Calculations on SOCl2 adsorbed on a bare RuAl(110) slab (coverage 1.00 per nm², reacted: split into SO (on Al and Ru) and 2 × Cl (on Al and Ru), 2 S-Cl bonds opened) with vdW-DF2 (remark: the same calculation in r2SCAN+rVV10 missed its lab check; other products may be lower) yield an adsorption energy of the reacted state relative to the gas-phase molecule (negative if exothermic) of -5.12 eV.

With ωB97M-V//r2SCAN+rVV10, we obtain for SF4 adsorbed on hydroxylated anatase TiO2(001), with 4.7 terminal OH per nm² (coverage 0.78 per nm², reacted: split into SF2 (on O) and 2 × F (on Ti), 2 S-F bonds opened) (remark: not checked against measurements; the real surface's reconstruction is left out; other products may be lower) an adsorption energy of the reacted state relative to the gas-phase molecule (negative if exothermic) of -2.65 eV.

With vdW-DF2, we obtain for Si2Cl6 on unpassivated, bare Mo(110) (coverage 0.89 per nm², reacted: split into 2 × SiCl (on Mo) and 4 × Cl (on Mo), 1 Si-Si and 4 Si-Cl bonds opened) (remark: the same calculation in r2SCAN+rVV10 missed its lab check; other products may be lower) an adsorption energy of the reacted state relative to the gas-phase molecule (negative if exothermic) of -6.42 eV.

With r2SCAN+rVV10, we obtain for AlMe2Cl adsorbed on bare θ-TaN(0001), ending in Ta (coverage 1.12 per nm², reacted: split into AlC2H4 (on Ta), 2 × H (on Ta) and Cl (on Ta), 1 Al-Cl and 2 C-H bonds opened) (remark: this method missed its lab check; counts from the monomer, though the vapour can be largely dimers; the surface is metastable, as it has a lower form; other products may be lower) an adsorption energy of the reacted state relative to the gas-phase molecule (negative if exothermic) of -5.57 eV.

With rev-vdW-DF2, we obtain for Pt(MeCp)Me3 adsorbed on bare TiN(111), ending in Ti (coverage 1.08 per nm², reacted: split into PtC7H10 (on Ti) and 2 × CH3 (on Ti), 4 Pt-C bonds opened) (remark: the same calculation in r2SCAN+rVV10 missed its lab check; other products may be lower) an adsorption energy of the reacted state relative to the gas-phase molecule (negative if exothermic) of -7.37 eV.

Calculations on SbH3 on unpassivated, bare Cu(111) (coverage 1.14 per nm², reacted: split into SbH2 (on Cu) and H (on Cu), 1 Sb-H bond opened) with RPBE (remark: the same calculation in r2SCAN+rVV10 missed its lab check; other products may be lower) yield an adsorption energy of the reacted state relative to the gas-phase molecule (negative if exothermic) of -0.93 eV.

Calculations on SiH2Cl2 adsorbed on hydroxylated bixbyite In2O3(111), with 3.4 bridging OH per nm² (coverage 0.56 per nm², reacted: split into SiHCl2 (on O) and H (on O), 1 Si-H bond opened) with rev-vdW-DF2//r2SCAN+rVV10 (remark: not checked against measurements; electrons probably enter the slab's conduction band, so it's sensitive to the cell and method; other products may be lower) yield an adsorption energy of the reacted state relative to the gas-phase molecule (negative if exothermic) of -1.70 eV.

With ωB97M-V//r2SCAN+rVV10, we obtain for BF3/Si(111):CH3, with each top-layer Si bonded to a single CH3 (coverage 0.87 per nm², reacted: split into BCH3F2 (with CH3 from the surface, unbound) and F (on Si), 1 B-F bond opened) (remark: not checked against measurements; other products may be lower) an adsorption energy of the reacted state relative to the gas-phase molecule (negative if exothermic) of -0.36 eV.

Calculations on SiMe3Cl adsorbed on bare monoclinic ZrO2(-111) (coverage 0.75 per nm², reacted: split into SiC3H9 (on O) and Cl (on Zr), 1 Si-Cl bond opened) with HSE06-D3//r2SCAN+rVV10 (remark: not checked against measurements; other products may be lower) yield an adsorption energy of the reacted state relative to the gas-phase molecule (negative if exothermic) of -2.67 eV.

With HSE06-D3//r2SCAN+rVV10, we obtain for AlMe2Cl adsorbed on InP(100)-(2×2), ending in P dimers with one H each (coverage 0.72 per nm², reacted: split into AlCH3Cl (on P) and CH3 (on P), 1 Al-C bond opened) (remark: not checked against measurements; counts from the monomer, though the vapour can be largely dimers; other products may be lower) an adsorption energy of the reacted state relative to the gas-phase molecule (negative if exothermic) of -2.41 eV.

With HSE06-D3//r2SCAN+rVV10, we obtain for HF on the pristine SrO-terminated (001) surface of tetragonal SrTiO3 (coverage 0.83 per nm², reacted: split into F (on Sr) and H (on O), 1 F-H bond opened) (remark: not checked against measurements; the real surface's reconstruction is left out) an adsorption energy of the reacted state relative to the gas-phase molecule (negative if exothermic) of -2.27 eV.

Calculations on adsorbed H2S on bare amorphous HfO2 (coverage 0.84 per nm², reacted: split into SH (on Hf) and H (on O), 1 S-H bond opened) with r2SCAN+rVV10 (remark: not checked against measurements; one small patch, and a learned potential made the glass; other products may be lower) yield an adsorption energy of the reacted state relative to the gas-phase molecule (negative if exothermic) of -2.12 eV.

Calculations on (3-dimethylaminopropyl)dimethylindium adsorbed on bare β-Ga2O3(010) (coverage 0.73 per nm², reacted: split into InC6H15N (on Ga and O) and CH3 (on Ga), 1 In-C bond opened) with rev-vdW-DF2//r2SCAN+rVV10 (remark: not checked against measurements; the surface is metastable, as it has a lower form; other products may be lower) yield an adsorption energy of the reacted state relative to the gas-phase molecule (negative if exothermic) of -3.17 eV.

With ωB97M-V//r2SCAN+rVV10, we obtain for Hf(NEtMe)4 adsorbed on amorphous InGaZnO4 with 6.9 OH per nm² (coverage 0.43 per nm², reacted: HfC12H33N4 (with H from the surface, on Ga and O)) (remark: not checked against measurements; one small patch, and a learned potential made the glass; the surface is metastable, as it has a lower form; other products may be lower) an adsorption energy of the reacted state relative to the gas-phase molecule (negative if exothermic) of -3.90 eV.

With r2SCAN+rVV10, we obtain for XeF2 on the (101) face of low-cristobalite SiO2 bearing 4.9 single silanol groups per nm² (coverage 0.61 per nm², reacted: split into XeOHF (with OH from the surface, unbound) and F (on Si), 1 Xe-F bond opened) (remark: this method missed its lab check; other products may be lower) an adsorption energy of the reacted state relative to the gas-phase molecule (negative if exothermic) of -0.83 eV.

With r2SCAN+rVV10, we obtain for EtI adsorbed on bare β-Mo2N(001) (coverage 0.69 per nm², reacted: split into C2H5 (on Mo) and I (on Mo), 1 I-C bond opened) (remark: this method missed its lab check; the surface is metastable, as it has a lower form; other products may be lower) an adsorption energy of the reacted state relative to the gas-phase molecule (negative if exothermic) of -3.40 eV.

Calculations on AsH3 on unpassivated, bare Ru(0001) (coverage 0.99 per nm², reacted: split into As (on Ru) and 3 × H (on Ru), 3 As-H bonds opened) with r2SCAN+rVV10 (remark: this method missed its lab check; other products may be lower) yield an adsorption energy of the reacted state relative to the gas-phase molecule (negative if exothermic) of -4.65 eV.

With RPBE, we obtain for H2S on unpassivated, bare Re(0001) (coverage 0.95 per nm², reacted: split into S (on Re) and 2 × H (on Re), 2 S-H bonds opened) (remark: the same calculation in r2SCAN+rVV10 missed its lab check; other products may be lower) an adsorption energy of the reacted state relative to the gas-phase molecule (negative if exothermic) of -3.31 eV.

Calculations on HfCp(NMe2)3 adsorbed on hydroxylated wurtzite ZnO(10-10), with 3.0 terminal OH, 3.0 bridging OH and 3.0 H2O per nm² (coverage 0.75 per nm², reacted: HfC11H24N3 (with H from the surface, on O)) with RPBE-D3//r2SCAN+rVV10 (remark: not checked against measurements; other products may be lower) yield an adsorption energy of the reacted state relative to the gas-phase molecule (negative if exothermic) of -1.31 eV.

Calculations on the SiH2Cl2/α-Al2O3(0001) adsorption system, bare surface (coverage 0.73 per nm², reacted: split into SiH2 (on O) and 2 × Cl (on Al), 2 Si-Cl bonds opened) with ωB97M-V//r2SCAN+rVV10 (remark: not checked against measurements; other products may be lower) yield an adsorption energy of the reacted state relative to the gas-phase molecule (negative if exothermic) of -3.16 eV.

With rev-vdW-DF2, we obtain for TMCS on bare W(110) (coverage 0.88 per nm², reacted: split into SiC3H9 (on W) and Cl (on W), 1 Si-Cl bond opened) (remark: the same calculation in r2SCAN+rVV10 missed its lab check; other products may be lower) an adsorption energy of the reacted state relative to the gas-phase molecule (negative if exothermic) of -2.22 eV.

Calculations on AlMe2Cl adsorbed on bare rutile GeO2(110) (coverage 0.93 per nm², reacted: split into AlCH3Cl (on O) and CH3 (on Ge), 1 Al-C bond opened) with ωB97M-V//r2SCAN+rVV10 (remark: not checked against measurements; depends on the slab's thickness; counts from the monomer, though the vapour can be largely dimers; other products may be lower) yield an adsorption energy of the reacted state relative to the gas-phase molecule (negative if exothermic) of -3.84 eV.

With ωB97M-V//r2SCAN+rVV10, we obtain for NH3 on OH/H-terminated GaAs(110), one OH per top Ga and one H per top As (coverage 0.74 per nm², reacted: NH4 (with H from the surface, unbound)) (remark: not checked against measurements; the surface is metastable, as it has a lower form; other products may be lower) an adsorption energy of the reacted state relative to the gas-phase molecule (negative if exothermic) of -1.20 eV.

With r2SCAN+rVV10, we obtain for N2O adsorbed on the clean, buckled-dimer Ge(100)-p(2×2) surface (coverage 0.78 per nm², reacted: split into N2 (unbound) and O (on Ge), 1 N-O bond opened) (remark: this method missed its lab check; other products may be lower) an adsorption energy of the reacted state relative to the gas-phase molecule (negative if exothermic) of -3.07 eV.

Calculations on BCl3 on the unpassivated (111) face of bixbyite-phase Y2O3 (coverage 0.52 per nm², reacted: split into BCl2 (on O) and Cl (on Y), 1 B-Cl bond opened) with ωB97M-V//r2SCAN+rVV10 (remark: not checked against measurements; other products may be lower) yield an adsorption energy of the reacted state relative to the gas-phase molecule (negative if exothermic) of -4.50 eV.

With vdW-DF2, we obtain for SiH4 on unpassivated, bare Ti(0001) (coverage 0.84 per nm², reacted: split into SiH (on Ti) and 3 × H (on Ti), 3 Si-H bonds opened) (remark: the same calculation in r2SCAN+rVV10 missed its lab check) an adsorption energy of the reacted state relative to the gas-phase molecule (negative if exothermic) of -3.60 eV.

With HSE06-D3//r2SCAN+rVV10, we obtain for CF3COOH adsorbed on a bare Cu2O(111) slab (coverage 0.81 per nm², reacted: split into C2O2F3 (on Cu) and H (on O), 1 O-H bond opened) (remark: not checked against measurements; other products may be lower) an adsorption energy of the reacted state relative to the gas-phase molecule (negative if exothermic) of -1.85 eV.

With HSE06-D3//r2SCAN+rVV10, we obtain for BCl3 on clean Si0.5Ge0.5(100)-p(2×2) with buckled dimers (coverage 0.82 per nm², reacted: split into BCl2 (on Ge) and Cl (on Si), 1 B-Cl bond opened) (remark: the same calculation in r2SCAN+rVV10 missed its lab check; one random arrangement of the alloy; other products may be lower) an adsorption energy of the reacted state relative to the gas-phase molecule (negative if exothermic) of -2.04 eV.

With r2SCAN+rVV10, we obtain for SiHMe3 adsorbed on bare CoSi2(111), ending in a Si-Co-Si trilayer (coverage 0.91 per nm², reacted: split into SiC3H9 (on Co) and H (on Co and Si), 1 Si-H bond opened) (remark: not checked against measurements; other products may be lower) an adsorption energy of the reacted state relative to the gas-phase molecule (negative if exothermic) of -1.61 eV.

With optB88-vdW, we obtain for TaF5 adsorbed on the clean C54 TiSi2(001) surface (coverage 0.64 per nm², reacted: split into TaF4 (on Si and Ti) and F (on Ti), 1 Ta-F bond opened) (remark: not checked against measurements; the thin slab distorts; counts from the monomer, though the vapour can be largely dimers; the surface is metastable, as it has a lower form; other products may be lower) an adsorption energy of the reacted state relative to the gas-phase molecule (negative if exothermic) of -3.53 eV.

With rev-vdW-DF2, we obtain for B2H6 adsorbed on bare Pt(111) (coverage 0.94 per nm², reacted: split into B2H3 (on Pt) and 3 × H (on Pt), 4 B-H bonds opened) (remark: the same calculation in r2SCAN+rVV10 missed its lab check) an adsorption energy of the reacted state relative to the gas-phase molecule (negative if exothermic) of -2.70 eV.

With RPBE-D3//r2SCAN+rVV10, we obtain for SiH2(NHtBu)2 adsorbed on bare rutile SnO2(110) (coverage 0.58 per nm², reacted: split into SiC8H21N2 (on O) and H (on O), 1 Si-H and 1 N-H bonds opened and 1 N-H bond formed) (remark: not checked against measurements; electrons probably enter the slab's conduction band, so it's sensitive to the cell and method; depends on the slab's thickness; other products may be lower) an adsorption energy of the reacted state relative to the gas-phase molecule (negative if exothermic) of -4.26 eV.